transition-state theory on r2SCAN+rVV10 gives one Xe atom in hydrogenated amorphous silicon carbide (SiC:H) with 42% H (modelled as Si40C44H60) (at one cell's bottleneck, centred 1.59 Å from the nearest atom of the undisturbed glass, closest contact Xe to H 2.15 Å) (remark: not checked against measurements; the glass is a bond-switching model; uncertain by an order of magnitude or more; a real film may be far more permeable) a log10 permeability coefficient (mol m⁻¹ s⁻¹ Pa⁻¹) for that cell at 25 °C, dilute gas of -65.0, a log10 permeability coefficient (mol m⁻¹ s⁻¹ Pa⁻¹) for that cell at 200 °C, dilute gas of -46.4 and a log10 permeability coefficient (mol m⁻¹ s⁻¹ Pa⁻¹) for that cell at 400 °C, dilute gas of -36.9.